Simulation summary

a-InGaZnO4 model prepared by cooling at 270 K/ps, O atom (bonded to 1 In and 2 Ga; 3.98 Å from the defect) at interstitial H (charge -1; as a hydroxyl; nearest metals Zn at 2.1 Å, Ga at 2.3 Å, Ga at 2.5 Å, In at 2.9 Å and In at 3.2 Å) | HSE06 on r2SCAN geometries (remark: such values missed their lab check; a learned potential made the glass; metals trap two of the electrons, and in HSE06 such forms are almost never as stable as charge +1; includes a lasting rearrangement of the glass; the sign means little, as η is near 1) | oxygen-17 quadrupolar coupling C_Q -4.27 MHz
HgPd (P213, cubic), crystal structure from r2SCAN | DFT (PBEsol) | average carrier speed at the Fermi level 6.50 ×10⁵ m/s
hydroxylated α-cristobalite SiO2(101) (single silanols, 4.9 OH/nm²), Hf atom (in C4H13HfN2O; bonded to 2 N and O, and to 2 O of the surface) of the adsorbed product of the step O-Hf(C5H5)(NMe2)2* + H2O → O-Hf(NMe2)2(OH)* + CpH (earlier: HfCp(NMe2)3 binds at O-H and loses NMe2 as HNMe2), surface coverage 0.61 nm⁻² | r2SCAN ΔSCF on r2SCAN+rVV10 geometries (remark: its lab check passed, but had no case like this; its calibration, in a metal, may not carry over; the product may have lower forms; less sure for a transition metal in a compound) | Hf 4f7/2 XPS binding energy referred to the vacuum level of the surface before adsorption and calibrated to a single measured peak 21.82 eV
amorphous In-Ga-Zn oxide (In:Ga:Zn = 1:4:1), Ga atom (bonded to 4 O; to 5 O without the defect; 3.50 Å from the defect) at interstitial H (charge -1; as H on metal; nearest metals Zn at 1.6 Å, Ga at 1.8 Å, Ga at 2.7 Å, Ga at 3.4 Å and Ga at 3.4 Å) | DFT (r2SCAN) (remark: such values missed their lab check; a learned potential made the glass; usually not the lowest form at this charge) | ⁷¹Ga C_Q -14.9 MHz | η (EFG) 0.52